Simulation summary

RPBE on r2SCAN+rVV10 geometries predicts that Au (single atom) / free-standing pristine 1L 1T-ZrS2 (remark: not checked against measurements) has a barrier to pass through the sheet from its deepest site of 2.09 eV.

rev-vdW-DF2 on r2SCAN+rVV10 geometries gives single Zr atom on freestanding GaSe monolayer with one Se vacancy in the top Se layer (remark: not checked against measurements; assumes that the spin changes freely; a lower state that displaces an atom of the sheet isn't counted) a barrier to pass through the sheet from its deepest site of 2.85 eV.